First-principles data

compound  space group  case  theory  remark  substitution energy E_sub [eV]
wurtzite CdS  P63mc  Ir substituting for Cd, 1 in 18  PET-OMat-S (machine-learned potential)  -  3.52
Zr2PdAl3  R-3m  substitutional Ti impurity at the Zr site (TiZr), 1 in every 8 substituted  LDA  -  0.52
ZrMoN2  R-3  substitutional Hf impurity at the Zr site (HfZr) (site 2 of 2), 1 in every 12 substituted  SevenNet-l3i5 (machine-learned potential)  -  -0.36
trigonal lanthanum fluoride  -  substitutional Cl impurity at the F site (ClF) (next to 6 F and 3 La), 1 in every 54 substituted  r2SCAN+rVV10  -  3.04
RhCuAl2  Fm-3m  substitutional Sn impurity at the Al site (SnAl), 1 in every 16 substituted  MACE-MPA-0 (machine-learned potential)  -  1.63
Ga2AlPSb2  Cm  Te substituting for Sb, 1 in 10  PET-OMat-S+D3(BJ) (machine-learned potential)  -  -0.13
Sr3Ag8In3  C2/m  substitutional Zn impurity at the In site (ZnIn) (next to 6 Ag and 2 In), 1 in every 6 substituted  PET-OMat-S (machine-learned potential)  -  0.21
MgCd2HgTe4  Amm2  substitutional Ga impurity at the Cd site (GaCd), 1 in every 8 substituted  AM05  doubtful: it includes the strain energy of another functional's geometry  0.71
YGe2NbO8  I-4m2  substitutional Fe impurity at the Ge site (FeGe) (site 1 of 2), 1 in every 6 substituted  SOGGA  -  2.44
ruthenium monohydride (RuH)  Fm-3m  substitutional Fe impurity at the Ru site (FeRu), 1 in every 16 substituted  r2SCAN  -  -0.10
Hf3Sn2S3Se7  P3m1  substitutional Cl impurity at the S site (ClS) (site 2 of 3), 1 in every 9 substituted  rVV10  -  0.01
MgLi3  Pm-3m  substitutional Al impurity at the Li site (AlLi), 1 in every 24 substituted  PBEsol  doubtful  -0.27
RuAl2  I4/mmm  Pt substituting for Al, 1 in 18  SCAN+rVV10  doubtful  0.04
Hf3Zr3CN3  P1  substitutional Sn impurity at the Zr site (SnZr) (next to 2 C and 4 N), 1 in every 9 substituted  PBEsol  -  5.57
ordered Rb0.8K0.2H  R-3m  substitutional Ba impurity at the Rb site (BaRb) (site 2 of 2), 1 in every 12 substituted  AM05  doubtful: it includes the strain energy of another functional's geometry  0.18
MgCdHg2Se4  I-42m  substitutional Zn impurity at the Cd site (ZnCd), 1 in every 4 substituted  PET-OMat-S (machine-learned potential)  -  -0.09
6H-SiC  P63mc  Cu substituting for Si (site 1 of 3), 1 in 24  r2SCAN  -  5.03
NbPt2  Immm  substitutional Ga impurity at the Pt site (GaPt), 1 in every 18 substituted  HSE06  -  0.33
skutterudite BaRu4Sb12  -  substitutional Mn impurity at the Ru site (MnRu), 1 in every 8 substituted  r2SCAN  -  0.03
TaRuPd2  P4/mmm  Nb substituting for Ta, 1 in 8  vdW-DF3-opt1  doubtful: it includes the strain energy of another functional's geometry  0.23
ordered Hf0.25Zr0.75Bi  Pmmn  substitutional Ta impurity at the Hf site (TaHf), 1 in every 4 substituted  r2SCAN  doubtful: it includes the strain energy of another functional's geometry  1.24
CrFeRh14  P4/mmm  Cu substituting for Rh (site 2 of 5), 1 in 28  PET-OMat-S (machine-learned potential)  -  -0.02
silicon monotelluride (SiTe)  R-3m  substitutional Ni impurity at the Si site (NiSi), 1 in every 14 substituted  SevenNet-l3i5 (machine-learned potential)  doubtful: it includes the strain energy of another functional's geometry  -1.41
Ag2CdSiSe4  I-42m  substitutional Sb impurity at the Cd site (SbCd), 1 in every 4 substituted  BEEF-vdW  -  1.76